Simulation summary

Compound & Symmetry & System & Method & Outward displacement from the bulk site (normal to the vicinal surface) [Å] & Mean change in its bond lengths from the bulk [%] & Centre of its occupied d states (relative to the Fermi level) [eV] \\
\hline
nickel monoaluminide (NiAl) & Pm-3m, #221 & [011]-oriented step edge on the aluminum-terminated (100) face, unreconstructed, one layer high, from the vicinal (2 -1 1) surface with terraces 4.0 Å wide, second lowest-energy edge termination in PBEsol at midway chemical potentials, whose least coordinated atom is Ni with 8 neighbours, with 1 fewer Al atom per period than the crystal and its terraces would have, for the Ni atom with 8 neighbours within 2.98 Å & DFT (PBEsol) & -0.22 & -3.6 & -1.83 \\